tantalum niobium vanadium nitride (Ta2NbVN4) (P-6m2), (11-20) slab, 4.3 Å thick by DFT-LDA (remark: doubtful: it includes the strain energy of another functional's geometry) -> specific surface energy 3.64 J m⁻²
Sr2IrGa2 intermetallic (C2/m), (010) slab, 8.7 Å thick by HSE (remark: doubtful: it includes the strain energy of another functional's geometry) -> specific surface energy 0.78 J m⁻²
Zr3Zn4In2 intermetallic (C2/m), (010) slab, 4.4 Å thick by HSE (remark: doubtful: it includes the strain energy of another functional's geometry) -> specific surface energy 1.35 J m⁻²
hafnium zinc nitride (Hf2ZnN) (R-3m), (11-20) slab, 9.6 Å thick by DFT-LDA (remark: doubtful: it includes the strain energy of another functional's geometry) -> specific surface energy 2.58 J m⁻²
rubidium manganese mercury chloride (Rb2MnHgCl6) (R-3), (10-10) slab, 8.4 Å thick by r2SCAN+rVV10 (remark: not the ground state; doubtful: it includes the strain energy of another functional's geometry) -> specific surface energy 0.24 J m⁻²
Cu4Al (P21/m), (010) surface, 8.3 Å film by GGA-PBEsol -> specific surface energy 1.59 J m⁻²
indium(I) selenide (In2Se) (C2/m), (110) slab, 7.8 Å thick by PET-OMAD-S (machine-learned potential) -> specific surface energy 0.29 J m⁻²
Hf2TaRu intermetallic (P4/mmm), (110) slab, 11.3 Å thick by r²SCAN -> specific surface energy 2.18 J m⁻²
Ag9Cu intermetallic (P4/mmm), (101) slab, 11.3 Å thick by GGA-PBEsol -> specific surface energy 1.23 J m⁻²
lanthanum nickel germanide (La3Ni2Ge2) (Immm), (100) slab, 8.5 Å thick by GGA-PBEsol -> specific surface energy 1.20 J m⁻²
titanium arsenide (Ti2As) (Pnma), (001) slab, 12.2 Å thick by r2SCAN+SOC (remark: doubtful: it includes the strain energy of another functional's geometry) -> specific surface energy 1.85 J m⁻²
K2Ni3Se4 (Fddd), (010) surface, 10.4 Å film by vdW-DF2 (remark: doubtful: it includes the strain energy of another functional's geometry) -> specific surface energy 0.66 J m⁻²
MgIrAgIn intermetallic (F-43m), (110) slab, 9.1 Å thick by DFT-LDA (remark: doubtful: it includes the strain energy of another functional's geometry) -> specific surface energy 1.25 J m⁻²
Fe4Pt3Pd2 intermetallic (C2/m), (100) slab, 8.0 Å thick by GGA-PBEsol -> specific surface energy 2.32 J m⁻²
Ti4FeRh intermetallic (P4/mmm), (101) slab, 5.7 Å thick by r²SCAN -> specific surface energy 2.44 J m⁻²
molybdenum zinc indium fluoride (MoZnInF6) (P312), (11-20) slab, 5.5 Å thick by r2SCAN+rVV10 (remark: doubtful: it includes the strain energy of another functional's geometry) -> specific surface energy 0.59 J m⁻²